Compound & Space group & System & experimental value & Functional & Remark & Result \\
\hline
Sn2CuAu & #51 & +3% uniaxial strain along [010] & - & DFT (PBE) & - & electronic DOS in a window of about ±0.2 eV centered on the Fermi energy 0.372 states/eV per atom; strain energy per atom 2.440 meV/atom; uniaxial stress σ (positive in tension) 1.006 GPa \\
TlSr & #221 & - & - & DFT (r2SCAN) & - & electronic DOS in a window of about ±0.2 eV centered on the Fermi energy 0.523 states/eV per atom; ⟨vF⟩ 8.712 10⁵ m/s \\
PbGe2SnTe5 & #156 & - & - & DFT-LDA & doubtful & electronic DOS in a window of about ±0.2 eV centered on the Fermi energy 0.503 states/eV per atom \\
NiIr2HfSi4 & #6 & - & - & DFT (PBEsol) & - & electronic DOS in a window of about ±0.2 eV centered on the Fermi energy 0.513 states/eV per atom \\
NbW7 & #115 & - & - & DFT (PBE) & doubtful & electronic DOS in a window of about ±0.2 eV centered on the Fermi energy 0.443 states/eV per atom \\
InBNSb & #156 & on the lattice of InBNAs & - & AM05 & - & electronic DOS in a window of about ±0.2 eV centered on the Fermi energy 0.095 states/eV per atom \\
Cd3Li & #225 & at 3 GPa & - & DFT (r2SCAN) & - & electronic DOS in a window of about ±0.2 eV centered on the Fermi energy 0.229 states/eV per atom; ⟨vF⟩ 13.95 10⁵ m/s \\
ordered CuSe0.5Te0.5 & - & nanosheet & - & AM05 & - & electronic DOS in a window of about ±0.2 eV centered on the Fermi energy 0.500 states/eV per atom \\
BaSbPO2 & P4/mmm & - & - & DFT (r2SCAN) & - & electronic DOS in a window of about ±0.2 eV centered on the Fermi energy 0.449 states/eV per atom; VRH shear modulus G 58.78 GPa; isotropic Young's modulus in the Voigt–Reuss–Hill (VRH) scheme 145.6 GPa; stiffness matrix element C11 191.7 GPa; stiffness matrix element C12 84.96 GPa; stiffness matrix element C13 25.75 GPa \\
Nb2PdS6 & - & nanosheet, +2.4% biaxial strain in its plane & - & DFT (PBEsol) & - & electronic DOS in a window of about ±0.2 eV centered on the Fermi energy 0.147 states/eV per atom \\
hexagonal close-packed Rh & - & at 3 GPa & - & rSCAN & - & electronic DOS in a window of about ±0.2 eV centered on the Fermi energy 1.638 states/eV per atom; ⟨vF⟩ 3.899 10⁵ m/s \\
CuMg3O4 & #221 & - & - & LDA (VWN) & - & electronic DOS in a window of about ±0.2 eV centered on the Fermi energy 0.170 states/eV per atom \\
ordered Ti0.5Hf0.5Si0.5Ge0.5 & #47 & - & - & WC & - & electronic DOS in a window of about ±0.2 eV centered on the Fermi energy 0.529 states/eV per atom \\
Ni3PdGeSi3 & #6 & -0.75% biaxial strain in the (100) plane & - & DFT (PBE) & - & electronic DOS in a window of about ±0.2 eV centered on the Fermi energy 0.294 states/eV per atom; strain energy per atom 1.112 meV/atom; average in-plane stress (σxx + σyy)/2 (tensile > 0) -1.674 GPa \\
VMoS4 & #187 & +3% biaxial strain in the (0001) plane & - & PBE+D3(BJ) & - & electronic DOS in a window of about ±0.2 eV centered on the Fermi energy 0.309 states/eV per atom; spin polarisation near the Fermi level -54.96 %; max. atomic spin moment ms 0.751 μB; strain energy per atom 22.84 meV/atom; average in-plane stress (σxx + σyy)/2 (tensile > 0) 7.011 GPa \\
MgCoO2 & P4/mmm & - & - & DFT (PBEsol) & - & electronic DOS in a window of about ±0.2 eV centered on the Fermi energy 0.709 states/eV per atom; ⟨vF⟩ 2.634 10⁵ m/s; spin polarisation near the Fermi level -73.63 %; max. atomic spin moment ms 1.365 μB \\
ordered W0.5Mo0.5N & #44 & +2% uniaxial strain along [100], other dimensions held & - & DFT (r2SCAN) & - & electronic DOS in a window of about ±0.2 eV centered on the Fermi energy 0.524 states/eV per atom; ⟨vF⟩ 5.830 10⁵ m/s; strain energy per atom 7.895 meV/atom; uniaxial stress σ (positive in tension) 12.36 GPa \\
TaC & P63/mmc & at 10 GPa & - & DFT (r2SCAN) & - & electronic DOS in a window of about ±0.2 eV centered on the Fermi energy 0.351 states/eV per atom \\
FeRuBi2O6 & #146 & - & - & DFT (r2SCAN) & not the ground state & electronic DOS in a window of about ±0.2 eV centered on the Fermi energy 0.462 states/eV per atom; spin polarisation near the Fermi level 74.49 %; max. atomic spin moment ms 3.745 μB \\
TiHfN & #65 & - & - & vdW-DF-cx & - & electronic DOS in a window of about ±0.2 eV centered on the Fermi energy 0.460 states/eV per atom \\
LiNiLa & #189 & - & - & PBE+SOC & - & electronic DOS in a window of about ±0.2 eV centered on the Fermi energy 0.623 states/eV per atom \\
AlAg2Co2As & #156 & - & - & DFT-LDA & - & electronic DOS in a window of about ±0.2 eV centered on the Fermi energy 0.744 states/eV per atom \\
In2AlN2As & P3m1 & - & - & PBEsol+D3(BJ) & - & electronic DOS in a window of about ±0.2 eV centered on the Fermi energy 0.201 states/eV per atom \\
ordered Sn0.5Ge1.5Pb & #119 & - & - & DFT (PBEsol) & - & electronic DOS in a window of about ±0.2 eV centered on the Fermi energy 0.135 states/eV per atom \\
PtNiGeSi & Pm & - & - & PW91 & - & electronic DOS in a window of about ±0.2 eV centered on the Fermi energy 0.270 states/eV per atom \\
hexagonal close-packed Ni & - & +3% biaxial strain in the (0001) plane & unstrained Ni (fcc, Fm-3m): ordered moment = 0.6 μB (for Ni, 0 K, neutron diffraction) & DFT (PBEsol) & - & electronic DOS in a window of about ±0.2 eV centered on the Fermi energy 2.105 states/eV per atom; spin polarisation near the Fermi level -83.33 %; max. atomic spin moment ms 0.645 μB; strain energy per atom 21.76 meV/atom; average in-plane stress (σxx + σyy)/2 (tensile > 0) 10.41 GPa \\
In & #221 & - & - & DFT-LDA & - & electronic DOS in a window of about ±0.2 eV centered on the Fermi energy 0.513 states/eV per atom; ⟨vF⟩ 14.02 10⁵ m/s \\
NiZr2 & #140 & - & - & PW91 & - & electronic DOS in a window of about ±0.2 eV centered on the Fermi energy 1.086 states/eV per atom \\
LiMg2Ag & Fm-3m & -0.75% uniaxial strain along [111] & - & DFT (PBEsol) & - & electronic DOS in a window of about ±0.2 eV centered on the Fermi energy 0.331 states/eV per atom; ⟨vF⟩ 10.54 10⁵ m/s; strain energy per atom 0.386 meV/atom; uniaxial stress σ (positive in tension) -0.970 GPa \\
Al8ZrSr & #12 & - & - & DFT (r2SCAN) & - & electronic DOS in a window of about ±0.2 eV centered on the Fermi energy 0.401 states/eV per atom \\
PtIn2 & Fm-3m & - & - & DFT (PBEsol) & - & electronic DOS in a window of about ±0.2 eV centered on the Fermi energy 0.376 states/eV per atom; ⟨vF⟩ 11.50 10⁵ m/s; VRH shear modulus G 30.66 GPa; isotropic Young's modulus in the Voigt–Reuss–Hill (VRH) scheme 84.14 GPa; stiffness matrix element C11 147.0 GPa; stiffness matrix element C12 91.18 GPa \\
ordered Hf0.5Ti0.5Se2 & #166 & - & - & DFT-LDA & - & electronic DOS in a window of about ±0.2 eV centered on the Fermi energy 0.560 states/eV per atom \\